We ran HSE06 on Rh$_3$CoGa$_4$(110) surface [P4/mmm] (4.2 Å film) and found that its total magnetic moment per atom is 0.16 μB/atom. When RbCrCl$_3$ [C2/c] is calculated with GAM (remark: not the ground state), the highest spin magnetic moment among all atomic sites is 3.793 μ_B. We ran PBEsol on ordered CoGa$_{0.2}$Al$_{0.8}$(110) surface [P4/mmm] (4.0 Å film) and found that its surface energy σ is 2.39 J m⁻². When a neutral Sb-site vacancy (4-fold site) in Ba$_2$ScPd$_4$Sb$_3$ [P$\bar{4}$m2] (30-atom cell) is calculated with r²SCAN, the near-Fermi-level density of states (DOS, window half-width ≈ 0.4 eV) is 0.603 states/eV per atom. We ran PBEsol on Mg4SiGeSe8 [F-43m] and found that its formation energy referenced to the Fd$\bar{3}$m phases of Mg$_2$SiSe$_4$ and Mg$_2$GeSe$_4$ is 0.769 meV/atom. When a Hg atom occupying a Cd lattice site in ordered Cd$_{0.25}$Zn$_{0.75}$Te [P1] (1 in 4) is calculated with LDA (remark: doubtful: it includes the strain energy of another functional's geometry), the substitution energy is 0.39 eV. We ran r²SCAN+SOC on S substituting for P in In2GaPAs2 [P1] (1 in 6) (remark: doubtful: it includes the strain energy of another functional's geometry) and found that its substitution energy is 0.20 eV. We ran PBEsol on Zr$_6$GaBi$_2$(10$\bar{1}$0) surface [P$\bar{6}$2m] (13.3 Å film) and found that its electron work function is 3.72 eV.